First-principles data

| Formula | Space group | Theory | Result |
|---|---|---|---|
| hexagonal AsCr$_2$Se | P$\bar{6}$m2 | DFT-r2SCAN | Im ε$_{inter}$ at ħω = 0.5 eV 35; Im ε$_{inter}$ at ħω = 0.75 eV 18; Im ε$_{inter}$ at ħω = 1 eV 13; Im ε$_{inter}$ at ħω = 1.25 eV 15; Im ε$_{inter}$ at ħω = 1.5 eV 11; Im ε$_{inter}$ at ħω = 2 eV 8.1 |
| tetragonal AuGe$_2$SrZn | I$\bar{4}$m2 | DFT-r2SCAN | Im ε$_{inter}$ at ħω = 0.5 eV 15; Im ε$_{inter}$ at ħω = 0.75 eV 18; Im ε$_{inter}$ at ħω = 1 eV 15; Im ε$_{inter}$ at ħω = 1.25 eV 15; Im ε$_{inter}$ at ħω = 1.5 eV 18; Im ε$_{inter}$ at ħω = 2 eV 15 |
| tetragonal AlPt$_6$Zn | P4/mmm | DFT-r2SCAN | Im ε$_{inter}$ at ħω = 3 eV 13; Im ε$_{inter}$ at ħω = 5 eV 5.7 |
| orthorhombic Cu$_3$Hf$_2$Sc$_3$ | Immm | DFT-r2SCAN | Im ε$_{inter}$ at ħω = 0.5 eV 79; Im ε$_{inter}$ at ħω = 0.75 eV 45; Im ε$_{inter}$ at ħω = 1 eV 28; Im ε$_{inter}$ at ħω = 1.25 eV 22; Im ε$_{inter}$ at ħω = 1.5 eV 20; Im ε$_{inter}$ at ħω = 2 eV 14 |
| monoclinic AuPPt$_4$ | C2/c | DFT-r2SCAN | Im ε$_{inter}$ at ħω = 0.5 eV 87; Im ε$_{inter}$ at ħω = 0.75 eV 49; Im ε$_{inter}$ at ħω = 1 eV 38; Im ε$_{inter}$ at ħω = 1.25 eV 30; Im ε$_{inter}$ at ħω = 1.5 eV 25; Im ε$_{inter}$ at ħω = 2 eV 19 |
| orthorhombic GaHfPd$_2$ | Pmmn | DFT-r2SCAN | Im ε$_{inter}$ at ħω = 0.5 eV 33; Im ε$_{inter}$ at ħω = 0.75 eV 23; Im ε$_{inter}$ at ħω = 1 eV 27; Im ε$_{inter}$ at ħω = 1.25 eV 23; Im ε$_{inter}$ at ħω = 1.5 eV 23; Im ε$_{inter}$ at ħω = 2 eV 22 |
| tetragonal MgPt$_5$Sb | P4/mmm | DFT-r2SCAN | Im ε$_{inter}$ at ħω = 0.5 eV 28; Im ε$_{inter}$ at ħω = 0.75 eV 26; Im ε$_{inter}$ at ħω = 1 eV 45; Im ε$_{inter}$ at ħω = 1.25 eV 53; Im ε$_{inter}$ at ħω = 1.5 eV 45; Im ε$_{inter}$ at ħω = 2 eV 34 |
| rhombohedral BiCoSe$_2$ | R$\bar{3}$m | DFT-r2SCAN | Im ε$_{inter}$ at ħω = 3 eV 12; Im ε$_{inter}$ at ħω = 5 eV 4.6 |